Calculated properties

* orthorhombic RuP2 (010)/rhombohedral LaAlO3 (11-20) stack: r2SCAN+rVV10 W_sep 1.49 J/m^2, shortest interfacial contact distance 2.22 Å, potential step due to the interface dipole 0.51 eV
* B in place of Si at the interface of CoSi2(001) on Si(001), sevenfold, 0.84×10¹⁴ per cm²: r2SCAN (remark: another sort of site lies lower; an idealized interface; this method failed its lab check) ΔΦ_Bn (doped − undoped) 0.12 eV
* P63/mmc NiAs(10-11) on R-3m SrNiF6(11-20): r2SCAN+rVV10 shortest interfacial contact distance 1.88 Å, potential step due to the interface dipole -2.74 eV
* amorphous Y0.9Hf0.1O1.13N0.28/GaN: dielectric-dependent PBE0 (remark: a learned potential made the glass) computed band gap of the dielectric 3.951 eV
* BiInO3/PbHfO3 on PbHfO3(001): a dielectric-dependent hybrid+SOC valence band offset (BiInO3 relative to PbHfO3) 0.011 eV, computed bandgap of BiInO3 3.409 eV, computed bandgap of PbHfO3 3.484 eV
* cubic BN (110)/cubic Mo (110) stack: r2SCAN+rVV10 (remark: this method missed its lab check) out-of-plane high-frequency dielectric constant of the film 4.48
* In (001) contact to 1L InSe: r2SCAN+rVV10 with HSE06 band edges (remark: this method failed a lab check: a barrier's change between two contacts, against spectra) n-type Schottky barrier height 0.125 eV, p-type Schottky barrier height 2.287 eV
* Fm-3m Rb2PbCl6(110) on F-43m GaSb(110): r2SCAN+rVV10 W_sep 0.82 J/m^2, shortest interfacial contact distance 2.25 Å, potential step due to the interface dipole 1.17 eV
* film of HfH2 on α-Ga2O3 (0001): r2SCAN with HSE06 band edges (remark: this method failed its lab check) n-type Schottky barrier height 0.14 eV, p-type Schottky barrier height 4.49 eV
* Pm-3m SrZrO3(100) on Im-3 IrP3(100): r2SCAN+rVV10 W_sep 1.20 J/m^2, shortest interfacial contact distance 1.60 Å, potential step due to the interface dipole -1.43 eV
* film of C49-TiSi2 on AlAs (001): r2SCAN with HSE06 band edges (remark: this method failed a lab check: a barrier's change between two contacts on one III–V crystal; this method failed a lab check: a barrier's change between two nitrides or other such compounds on Si or Ge) n-type Schottky barrier height 1.04 eV, p-type Schottky barrier height 0.96 eV
* monoclinic MgV2O6 (001) grown on rhombohedral RbSmO2 (0001): r2SCAN+rVV10 with HSE06 band edges (remark: 4f levels left out) valence band offset (MgV2O6 relative to RbSmO2) -2.72 eV, conduction band offset (MgV2O6 relative to RbSmO2) -3.62 eV
* Ag (111) on orthorhombic perovskite-type LaInO3 (100): r2SCAN+rVV10 equilibrium interface separation d_eq 2.09 Å
* tetragonal Pt2Si (101) deposited on orthorhombic Mg2SiO4 (100): r2SCAN+rVV10 with HSE06 band edges (remark: this method failed a lab check: a barrier's change between two metals on one substrate) n-type Schottky barrier height 4.06 eV, p-type Schottky barrier height 2.73 eV
* monolayer In2Se3-oct stacked on monolayer GeH: r2SCAN+rVV10 with HSE06 band edges (remark: unreliable, as it has next to no gap) conduction band offset (In2Se3-oct relative to GeH) -1.737 eV
* tetragonal TaO2 (110) deposited on cubic Ge (100): r2SCAN+rVV10 with HSE06 band edges (remark: this method failed a lab check: a barrier's change between two metals on one substrate) n-type Schottky barrier height 0.89 eV, p-type Schottky barrier height -0.22 eV
* Ag3Ir on amorphous SiO2: r2SCAN (remark: a learned potential made the glass) effective workfunction Φ_eff 3.983 eV, vacuum work function of the separated metal slab 4.167 eV, ideal work of separation with unrelaxed surfaces 0.185 J/m^2
* interfacial boron impurity on silicon lattice sites, TaSi2(10-10) on Si(001), 1.12×10¹⁴ cm⁻²: HSE06 (remark: a nearly equal site gives another shift; the contact is strongly strained; the reference site may not be converged; this method puts another site lower; an idealized interface; the same calculation in r2SCAN failed its lab check) energy of segregation from the silicon interior to the interface -0.82 eV, interface segregation energy with respect to a bulk-like site in TaSi2 -0.74 eV, partitioning energy (bulk TaSi2 minus bulk Si) -0.08 eV
* Al3Ru/amorphous HfSiO4: r2SCAN (remark: a learned potential made the glass) vacuum work function of the separated metal slab 4.133 eV, ideal work of separation with unrelaxed surfaces 1.280 J/m^2
* tetragonal ZrGeO4 (001) grown on orthorhombic Pb3O4 (100): r2SCAN+rVV10 with HSE06 band edges valence band offset (ZrGeO4 relative to Pb3O4) -1.52 eV, conduction band offset (ZrGeO4 relative to Pb3O4) 2.56 eV
* RhTe on SiGe(001): r2SCAN interfacial energy γ 0.20 J/m^2
* I41/amd BaCu2O2(001) on Pm-3m BaZrO3(100): r2SCAN+rVV10 with HSE06 band edges valence band offset (BaCu2O2 relative to BaZrO3) 1.19 eV, conduction band offset (BaCu2O2 relative to BaZrO3) -0.90 eV
* crystalline W3AlC4/amorphous HfSiO4, with 2 O/nm² at the interface: r2SCAN (remark: a learned potential made the glass; this method failed its lab check) effective workfunction Φ_eff 4.963 eV
* Ir (110) contact to 1L GeSe: r2SCAN+rVV10 with HSE06 band edges (remark: the sheet didn't stay whole; this method failed a lab check: a barrier's change between two contacts, against spectra) n-type Schottky barrier height 1.092 eV, p-type Schottky barrier height 0.778 eV
* tetragonal ZrO2 (001)/tetragonal LaCuOS (001) stack: r2SCAN+rVV10 W_sep 0.81 J/m^2, shortest interfacial contact distance 1.96 Å, potential step due to the interface dipole -0.45 eV
* hexagonal Ru7B3 (11-20) deposited on orthorhombic ScAlN2 (010) [wurtzite (10-10)]: r2SCAN+rVV10 with HSE06 band edges (remark: this method failed a lab check: a barrier's change between two metals on one substrate) n-type Schottky barrier height 2.26 eV, p-type Schottky barrier height 1.95 eV
* cubic ScSe (100) deposited on monoclinic Cu2SiS3 (010): r2SCAN+rVV10 with HSE06 band edges (remark: this method failed a lab check: a barrier's change between two metals on one substrate) n-type Schottky barrier height 1.16 eV, p-type Schottky barrier height 1.34 eV
* Ge in place of Si at the interface of Er3Si5(11-21) on Si(001), 1.69×10¹⁴ per cm²: HSE06 (remark: an idealized interface; the same calculation in r2SCAN failed its lab check) ΔE vs. main interface site (Si site, Si interior) 0.24 eV, energy difference ΔE (substitutional site in the 3rd Si atomic plane minus main interfacial site) 0.21 eV, energy of the substitutional solute in the first atomic layer on the Si side, relative to the primary interface site 0.01 eV, energy difference (Si site in the 3rd atomic plane of Er3Si5 minus main interface site) 0.00 eV, energy at the Si site in bulk Er3Si5 relative to the main interface site 0.19 eV
* cubic TiIr3 (100)/cubic TiPtSn (100) stack: r2SCAN+rVV10 (remark: this method failed a lab check: work of separation) W_sep 3.85 J/m^2
* film of LaRh2 on AlN (0001): r2SCAN interfacial energy γ 1.74 J/m^2
* Te in place of Si at the interface of NiSi(101) on Si(111), 0.97×10¹⁴ per cm²: r2SCAN (remark: an idealized interface; this method failed its lab check) energy of segregation from the silicon interior to the interface -2.30 eV, interface segregation energy with respect to a bulk-like site in NiSi -2.38 eV, ΔΦ_Bn (doped − undoped) -0.06 eV
* boron replacing silicon at the interface between NiSi2(001) and Si(001), 1.69×10¹⁴ cm⁻²: HSE06 (remark: a nearly equal site gives another shift; the reference site may not be converged; an idealized interface; the same calculation in r2SCAN failed its lab check) energy of segregation from the silicon interior to the interface -0.82 eV, interface segregation energy with respect to a bulk-like site in NiSi2 -1.04 eV, partitioning energy (bulk NiSi2 minus bulk Si) 0.22 eV